DFT results

Within r²SCAN with HSE06 band edges, the point defect O(i) in CdK2O2 (Pbcn, No. 60) (in the growth that favours it most) is found to have a formation energy (charge 0, Fermi level at VBM) of 1.06 eV, a formation energy (charge -1, Fermi level at VBM) of 3.38 eV and a formation energy (charge -2, Fermi level at VBM) of 5.87 eV.

Within DFT (r2SCAN), the Ru2CaBa3O9 (01-11) surface (P-3m1, No. 164) (Ba (out of Ba3O) termination above O, from the bulk band edges) is found to have an IP of 3.48 eV.

Within r²SCAN+rVV10 with HSE06 band edges, the point defect I(Te) in monoclinic GaTe (site 4i at 0.04 0 0.33, in the growth that favours it most) is found to have a formation energy with the Fermi level at midgap of 1.10 eV.

the Nb3P (100) surface (P4_2/n, No. 86) (Nb termination above P) was studied in DFT (r2SCAN), where its outward relaxation of surface Nb atoms relative to the slab center equals -0.43 angstrom.